Compound & Symmetry & Method & Result \\
\hline
C14 Mg2Ca & - & DFT-r2SCAN & root-mean-square displacement of calcium along the c axis at 298 K 0.119 angstrom; rms displacement of Ca perpendicular to c at 298 K 0.120 angstrom; root-mean-square displacement of magnesium along the c axis at 298 K 0.120 angstrom; rms displacement of Mg perpendicular to c at 298 K 0.122 angstrom \\
CaSr2BN3 & P4/mmm & DFT-r2SCAN & root-mean-square displacement of nitrogen along the c axis at 298 K 0.137 angstrom; rms displacement of N perpendicular to c at 298 K 0.114 angstrom \\